Simulation summary

Q: What does DFT-HSE06 give for Al$_2$Ga$_4$NSb$_5$ (Pm) (remark: doubtful: it includes the strain energy of another functional's geometry)?
A: The E$_f$ is -0.07 eV per atom.

Q: What does SCAN+rVV10 give for ZrYNO$_2$ (I2$_1$2$_1$2$_1$) (remark: doubtful: it includes the strain energy of another functional's geometry)?
A: The E$_f$ is -3.15 eV per atom.